Simulation summary

According to DFT (r2SCAN), Mn₂Ti₆N₉ in P3̄1m has a magnetic moment of 0.5 Bohr magnetons per atom.

According to r²SCAN+rVV10, V₂SiSe₅ in P1̄ (remark: the magnetic order is undecided) has a magnetic moment of 0.5 Bohr magnetons per atom.

At the DFT (r2SCAN) level, Ba₂Sr₂BeO₅ in Immm shows a magnetic moment of 0.0 Bohr magnetons per atom.

According to DFT (r2SCAN), Li₂NiSc₂O₅ in R3m (remark: the magnetic order is undecided) has a magnetic moment of 0.2 Bohr magnetons per atom.